Computed values

r2SCAN predicts that LaLuS2F2 (C2/m, No. 12) (remark: doubtful: the cell and its end members may not have kept one structure) has a LaSF–LuSF mixing energy (P63/mmc endmembers as reference) of 24.88 meV/atom.